Compound & System & Functional & Remark & Result \\
\hline
RuOF$_{4}$* → RuOF$_{3}$* + F* on Ru(0001) already carrying 5.9 × 10¹⁴ CH$_{3}$/cm² & surface cell area 1.02 nm² & optB88-vdW//rev-vdW-DF2 & the same calculation in rev-vdW-DF2 missed its lab check on clean surfaces' barriers; the saddle has no imaginary mode on a rigid slab & activation barrier relative to the adsorbed reactant 0.38 eV; difference in gas-referenced transition-state energy between the covered and clean surfaces (covered − clean) 0.17 eV \\
reaction of the F⁻ anion with ScCl$_{2}$(H$_{2}$O)–NHSc(OH)$_{2}$(H$_{2}$O) (model compound for ScN) that cleaves the Sc–N linkage in water & 3 additional explicit water molecules, 1 M etchant, pathway in which the metal first binds the incoming group & ωB97M-V/SMD//B3LYP-D4 & this method missed its lab check; the change with temperature is unreliable; the metal has fewer neighbors than in many solids, so may react far more easily than its film; the metal may hold too few waters; ωB97M-V's barriers on metals are below measured ones; forms with a further bridge, which can be much lower, were left out & activation free energy at 80 °C (largest rise from the reactants or any earlier minimum) 64.8 kJ mol⁻¹; log10 of the Eyring rate constant per bond (s⁻¹) at 80 °C and 1 M etchant 3.3 \\